{"formula": "V16ON", "sg": "Cmmm", "xc": "DFT-LDA", "remark": "doubtful: it includes the strain energy of another functional's geometry", "enthalpy of mixing ΔH_mix from the P42/mnm end members V8O and V8N [meV atom⁻¹]": -0.340}